Calculated properties

At the r²SCAN+rVV10 level, the reaction Hacac → C5H7O2* + H* (by C-H scission, with the H going to the surface's N; Hacac = acetylacetone (enol)) on clean TiN(100) surface (lateral cell area: 1.16 nm²) shows a Bader charge of the reacting Ti atom at the transition state of 1.88 e, a Bader charge of the reacting N atom at the transition state of -1.73 e, a Bader charge of the reacting C atom at the transition state of -0.23 e and a Bader charge of the reacting H atom at the transition state of 0.28 e.